Crystal & Space group & Method & Remark & Result \\
\hline
Na3OsO4(OH)2 & P21/m & DFT-r2SCAN & - & largest atomic magnetic moment 0.36 μB; volume magnetization μ_0M 0.00 T; E(lowest non-FM order) − E(FM) -3 meV per magnetic atom \\
LiVF3 & R-3 & r2SCAN+rVV10 & - & largest atomic magnetic moment 2.18 μB; volume magnetization μ_0M 0.00 T; E(lowest non-FM order) − E(FM) -137 meV per magnetic atom \\
MnIrP & P4/nmm & DFT-r2SCAN & - & largest atomic magnetic moment 3.60 μB; volume magnetization μ_0M 0.00 T; absolute value of the spin polarization at E_F 0.0 %; E(lowest non-FM order) − E(FM) -12 meV per magnetic atom \\
Li2EuSe2 & P-3m1 & r2SCAN+rVV10 & - & largest atomic magnetic moment 6.86 μB; volume magnetization μ_0M 0.74 T; E(lowest non-FM order) − E(FM) 0.0 meV per magnetic atom \\
LaRu2Zn2 & P4/nmm & DFT-r2SCAN & - & largest atomic magnetic moment 1.26 μB; volume magnetization μ_0M 0.00 T; absolute value of the spin polarization at E_F 0.0 %; E(lowest non-FM order) − E(FM) 0.0 meV per magnetic atom \\
Cs3MnCl5 & I4/mcm & r2SCAN+rVV10 & - & largest atomic magnetic moment 4.22 μB; volume magnetization μ_0M 0.00 T; E(lowest non-FM order) − E(FM) 0.0 meV per magnetic atom \\
EuPd2As2 & I4/mmm & DFT-r2SCAN & - & largest atomic magnetic moment 6.80 μB; volume magnetization μ_0M 0.00 T; absolute value of the spin polarization at E_F 0.0 %; E(lowest non-FM order) − E(FM) -11 meV per magnetic atom \\
Fe2NBr2 & I4/mmm & r2SCAN+rVV10 & - & largest atomic magnetic moment 3.14 μB; volume magnetization μ_0M 0.00 T; absolute value of the spin polarization at E_F 0.0 %; E(lowest non-FM order) − E(FM) -206 meV per magnetic atom \\
GdTi3Te6 & C2/m & r2SCAN+rVV10 & - & largest atomic magnetic moment 7.02 μB; volume magnetization μ_0M 0.00 T; E(lowest non-FM order) − E(FM) -1.8 meV per magnetic atom \\
GdTeCl & Pmmn & r2SCAN+rVV10 & - & largest atomic magnetic moment 6.96 μB; volume magnetization μ_0M 0.00 T; E(lowest non-FM order) − E(FM) -4 meV per magnetic atom \\
CeLu & R-3m & DFT-r2SCAN & the magnetic order is undecided & largest atomic magnetic moment 0.83 μB; volume magnetization μ_0M 0.00 T; absolute value of the spin polarization at E_F 0.0 %; E(lowest non-FM order) − E(FM) -4 meV per magnetic atom \\
Ir2FeGa & P4/mmm & DFT-r2SCAN & - & largest atomic magnetic moment 3.39 μB; volume magnetization μ_0M 0.94 T; absolute value of the spin polarization at E_F 44 %; E(lowest non-FM order) − E(FM) 16 meV per magnetic atom \\